We ran LAK on CdHg3SSe2Te (Cm) (remark: doubtful: it includes the strain energy of another functional's geometry) and found that its energy of mixing from Cd4SSe2Te and Hg4SSe2Te in the I-42m structure is 2.849 meV/atom.